First-principles data

In4Ga2N5As (P1), Pb substituting for Ga (4-fold site), 1 in 4
functional: r2SCAN+SOC
average DOS within approximately ±0.4 eV of the Fermi level: 0.060 states/eV per atom

TiFeSi (P-62m, No. 189), neutral iron vacancy defect (Vac(Fe)), periodic cell with 27 atoms
functional: DFT-r2SCAN
average DOS within approximately ±0.4 eV of the Fermi level: 0.663 states/eV per atom
spin polarization near the Fermi level: -12.92 %
cell spin magnetic moment: 11.56 Bohr magnetons
maximum spin magnetic moment on a single atom: 2.080 Bohr magnetons

Ir7Pt (Fm-3m, No. 225), neutral iridium vacancy defect (Vac(Ir)) (next to 10 Ir and 2 Pt), periodic cell with 32 atoms
functional: DFT-PBEsol
average DOS within approximately ±0.4 eV of the Fermi level: 1.061 states/eV per atom

CuAl3 (I4/mmm, No. 139), cadmium at the aluminum position (Cd(Al)) (site 1 of 2), site fraction 1/24
functional: DFT-PBEsol
average DOS within approximately ±0.4 eV of the Fermi level: 0.368 states/eV per atom

half-Heusler ErAuSn (F-43m), neutral Li interstitial, 24-atom cell
functional: DFT-PBEsol
remark: doubtful: the run may have ended in a false, metastable or unconverged electronic or spin state
average DOS within approximately ±0.4 eV of the Fermi level: 1.913 states/eV per atom

Ru2CoPtAl4 (Cmmm, No. 65)
functional: DFT-PBEsol
average DOS within approximately ±0.4 eV of the Fermi level: 0.440 states/eV per atom
spin polarization near the Fermi level: 0.16 %
maximum spin magnetic moment on a single atom: 0.111 Bohr magnetons

TaWSSe3 (P-3m1, No. 164), phosphorus at the selenium position (P(Se)) (site 2 of 3), site fraction 1/18
functional: HSE06+D3(BJ)
average DOS within approximately ±0.4 eV of the Fermi level: 0.267 states/eV per atom

La2NiGa10 (I4/mmm, No. 139)
functional: HSE03
average DOS within approximately ±0.4 eV of the Fermi level: 0.198 states/eV per atom

MgCu3Zn2 (P63/mmc)
functional: DFT-HSE06
average DOS within approximately ±0.4 eV of the Fermi level: 0.202 states/eV per atom

TiCoNi2Al4 (P4/mmm), Mg substituting for Ti, 1 in 4
functional: DFT-PBEsol
average DOS within approximately ±0.4 eV of the Fermi level: 0.542 states/eV per atom

Ge5Si3C6 (Cm, No. 8), phosphorus at the germanium position (P(Ge)) (site 4 of 5), site fraction 1/15
functional: GFN1-xTB (tight binding)
average DOS within approximately ±0.4 eV of the Fermi level: 0.140 states/eV per atom

Ti3Ir2CuGaAl2 (Amm2, No. 38)
functional: DFT-HSE06
average DOS within approximately ±0.4 eV of the Fermi level: 0.347 states/eV per atom

CeNi9Si2 (I4_1/amd, No. 141)
functional: DFT-PBEsol
average DOS within approximately ±0.4 eV of the Fermi level: 1.171 states/eV per atom

Pd4Si (Fdd2, No. 43)
functional: DFT-r2SCAN
average DOS within approximately ±0.4 eV of the Fermi level: 0.423 states/eV per atom

Hf3S2SeTe3 (Cm, No. 8), scandium at the hafnium position (Sc(Hf)) (next to 2 S, 1 Se and 3 Te), site fraction 1/9
functional: r2SCAN+D3(BJ)
average DOS within approximately ±0.4 eV of the Fermi level: 0.153 states/eV per atom

Y4Rh3Pd (P4/mmm, No. 123), neutral palladium vacancy defect (Vac(Pd)), periodic cell with 32 atoms
functional: DFT-PBEsol
average DOS within approximately ±0.4 eV of the Fermi level: 0.524 states/eV per atom

L21 Co2FeAl, vanadium at the aluminum position, 12.5% V-doped
functional: v2-sregTM
average DOS within approximately ±0.4 eV of the Fermi level: 0.332 states/eV per atom
spin polarization near the Fermi level: 28.25 %
cell spin magnetic moment: 41.86 Bohr magnetons
maximum spin magnetic moment on a single atom: 2.818 Bohr magnetons

Ba7LaBi2Se4 (P1, No. 1), middle one of the dopant pairs
functional: DFT-HSE06
average DOS within approximately ±0.4 eV of the Fermi level: 0.580 states/eV per atom

Pt6AgIn (P4/mmm, No. 123), lithium at the silver position (Li(Ag)), site fraction 1/4
functional: DFT-HSE06
average DOS within approximately ±0.4 eV of the Fermi level: 0.644 states/eV per atom

Sr3Ga8 (C2/m), Sn substituting for Ga (site 2 of 4), 1 in 24
functional: vdW-DF-cx
average DOS within approximately ±0.4 eV of the Fermi level: 0.357 states/eV per atom

MoIr2Co (Amm2)
functional: DFT-PBEsol
average DOS within approximately ±0.4 eV of the Fermi level: 0.749 states/eV per atom
spin polarization near the Fermi level: 2.69 %
maximum spin magnetic moment on a single atom: 0.551 Bohr magnetons

InBi (F-43m, No. 216)
functional: DFT (LDA)
average DOS within approximately ±0.4 eV of the Fermi level: 0.143 states/eV per atom

Pd5CuIn2 (Pbam, No. 55), neutral interstitial nitrogen (N(i)), periodic cell with 32 atoms
functional: DFT-HSE06
average DOS within approximately ±0.4 eV of the Fermi level: 0.248 states/eV per atom

TaNbN2 (P3m1, No. 156), oxygen at the nitrogen position (O(N)) (site 3 of 8), 3.12% O-doped
functional: r2SCAN+SOC
average DOS within approximately ±0.4 eV of the Fermi level: 0.148 states/eV per atom